Calculated properties

boron nitride (F-43m), S_N–C_B pair, charge +1, spin 1/2, about C3v symmetry, nucleus: B with 4 N at 1.54 to 1.56 Å, 2.28 Å from the atom with the most spin, mean of 3 alike by r²SCAN on HSE06 geometries (remark: in a test radical the isotropic part was over 25% off the all-electron value) → isotropic hyperfine parameter a for ¹¹B 10.4 MHz, A_dip(¹¹B) (A∥ = A_iso + 2A_dip) 0.92 MHz